Computed values

Rb2In2B2P4O18H2 (P-1) was studied in r²SCAN, where its optical dielectric constant calculated with r2SCAN equals 2.59. Within RPA on RPBE's orbitals, for r²SCAN+rVV10's lowest face, WCdN2 (P63mc) is found to have a RPA surface energy of 1.09 J m-2. The (11-1) surface of Cs2SiSe4 (C2/m) was studied in the study of adsorption in HSE06+D4 (starting from r²SCAN's structures), where its H* adsorption energy ΔE_ads (hybrid DFT, HSE06+D4) equals 0.80 eV. Within HSE06, yttrium orthoborate (Cmcm) is found to have a calculated electronic band gap of 7.1 eV. Th2Ag2Zn15 (R-3m) was studied in r²SCAN, where its atomic volume equals 16 Å³ per atom. Within r²SCAN, Ni13Mg2Ca3 (R-3m) is found to have an atomic volume of 14 Å³ per atom. orthorhombic TiGdO3 was studied in r²SCAN+U, where its bulk modulus B equals 188 GPa. Pb3(BO3)2 (C2/m) was studied in r²SCAN+rVV10, where its mass density equals 7.54 g cm⁻³, its decomposition energy ΔEd (compound minus competing phases) equals 21 meV atom⁻¹ and its energy of cohesion equals 5.43 eV per atom. Within r²SCAN, RhMg3La (P21/m) is found to have a calculated electronic band gap of 0.0 eV. Within r²SCAN+D4, Sb3AsS6 (Pmc21) is found to have a bulk modulus B of 26 GPa. Within r²SCAN, Ga3ScS6 (R-3) is found to have an atomic volume of 19 Å³ per atom. ZnCu24Ba7O32 (Fmm2) was studied in GGA-PBEsol (remark: the magnetic order is undecided), where its magnetization M equals 0.0 μB per atom. Within r²SCAN, the (310) face of SnZrO4 (Cmmm) is found to have a surface formation energy of 1.5 J m-2. DySiO (R-3m) was studied in derived from r²SCAN, and from the RPA on the lowest face (on RPBE's orbitals, with r²SCAN's relaxation), where its Griffith fracture toughness KIc from the RPA surface energy equals 0.63 MPa √m. BiTl2SbTe4 (P2/m) was studied in r²SCAN+rVV10, where its elastic shear modulus equals 21 GPa and its E equals 53 GPa. Within r²SCAN, the (001) face of MoHo2C2 (P42/mnm) is found to have an E_ads(H) from r2SCAN of -1.23 eV, a r2SCAN Ead(OH) of -2.884 eV and an E_ads(H) − E_ads(OH) (r²SCAN) of 1.65 eV.